Computed values

compound	symmetry	theory	compression modulus [GPa]
Sn2CuAu	P-3m1, No. 164	GGA-PBEsol	93
Ga2Al2PN3	I-42m	PET-OMat-S (machine-learned potential)	138
CuAg	P3m1, No. 156	PET-OMat-S (machine-learned potential)	108
LuAl3	P63/mmc	GGA-PBEsol	81
HgCd3Te4	P-43m, No. 215	PET-OMAD-S (machine-learned potential)	40
BiSb3Se4Te2	Pm, No. 6	PET-MAD-S 1.6+D3(BJ) (machine-learned potential)	34
SnMg3	P6_3/mmc, No. 194	GGA-PBEsol	44
Sb2STe2	R3m, No. 160	SevenNet-l3i5+D3(BJ) (machine-learned potential)	50
LiNaO4	P2/m, No. 10	MACE-MPA-0 (machine-learned potential)	44
BiSb3Se6	Cm, No. 8	MACE-MPA-0+D3(BJ) (machine-learned potential)	36
B2SbAs	P-4m2, No. 115	GGA-PBEsol	120
Tl2Te5	I4/m, No. 87	PBE+D3(BJ)	21